Simulation summary

3R-GaSe, Zn dopant on a Se site (Zn_Se) (site 2 of 2), 1-in-14 replacement; LDA (remark: doubtful: it includes the strain energy of another functional's geometry); substitution energy: 3.53 eV
Mo2C (P-31m), Mg substituting for Mo, 1 in 18; BEEF-vdW (remark: doubtful: it includes the strain energy of another functional's geometry); substitution energy: 0.46 eV